First-principles data

DFT (r2SCAN) gives monoclinic Li3Mg8Ag [C2/m] a ρ_el-ph (T = 300 K, lowest-resistivity direction) of 5.42 μΩ cm.
r2SCAN, harmonic gives orthorhombic Ba3PtSb2 [Pnma] a maximum phonon energy ħω_max (r²SCAN) of 140 cm⁻¹, a lowest r2SCAN vibrational frequency among modes that double the unit cell (negative for an imaginary mode) of 19 cm⁻¹, an ω_upper/ω_lower of the lowest phonon gap (r2SCAN, 1 if none) of 1, an RMS displacement of Sb along one axis at 0 K (r2SCAN) of 0.0417 Å, a centroid of the Sb-projected phonon DOS calculated with r2SCAN of 96 cm⁻¹ and a ⟨F⟩_Sb (r²SCAN) of 73 N/m.
DFT (r2SCAN) predicts that the (001) surface of tetragonal ScMn2Pd9 [P4/mmm] has a γ_surf of 1.63 J m-2.
anisotropic Eliashberg theory in r2SCAN predicts that orthorhombic Tm4BS3 [Cmmm] has an anisotropic Migdal–Eliashberg critical temperature T_c (r²SCAN, SOC-corrected where applicable) of 0.0 K.
DFT (r2SCAN) predicts that brownmillerite Ca2Al2O5 has an enthalpy of formation of -3.31 eV/atom. Experiment gives Ca2Al2O5 (phase not stated) a formation enthalpy of -707 kcal/mol, or -3.41 eV/atom (298 K).
DFT (r2SCAN) predicts that monoclinic Sc6AsS3 [C2/m] has an enthalpy of formation of -1.56 eV/atom.
strained cells' stresses (r2SCAN) predicts that tetragonal Al2GeS [I-42d] has a longitudinal modulus M passed to AMSET of 120 GPa.
DFT (r2SCAN) gives BaPdIn6 [P4/mmm] a density ρ of 7.28 g/cm^3, an energy above the convex hull of competing phases of 12 meV per atom, an E_coh per atom of 3.06 eV/atom and a total DOS at the Fermi energy of 0.30 per eV per atom.